Crystal; System; Method; Remark; Workfunction [eV]
VWS₂Se₂; sheet; PBE; doubtful; 5.71
cadmium oxide; sheet; LDA; doubtful; 4.47
tantalum disulfide; sheet, +1% biaxial strain in its plane; PBE; -; 5.93
SnHgSe₂; sheet; PBE; doubtful; 4.52